chalcopyrite MgSiN2 in I-42d, #122; PET-OMAD-S+D3(BJ) (machine-learned potential); volume: 10 Å³/atom
W2Mo2S7Se in P3m1, at 2 GPa; HSE06@PBE; calculated band gap: 1.2 eV
GeTe, sheet, strained +0.5% along both in-plane axes; DFT (PBEsol); calculated smallest direct gap: 0.783 eV
Ga4Sb3Bi in P-4m2; DFT (PBE); volume: 31 Å³/atom
NaCl-type ZrS; PET-OMAD-S (machine-learned potential); bulk modulus: 135 GPa
Pt2GeSi in Pmc21; DFT (PBEsol); volume: 16 Å³/atom
V3Nb3Si2 in R32, #155; MACE-MPA-0 (machine-learned potential); formation energy: -0.4 eV/atom
WMoS3Se in P3m1, #156, under uniaxial strain of -1.5% in the [0001] direction; PET-OMat-S+D3(BJ) (machine-learned potential); volume: 18 Å³/atom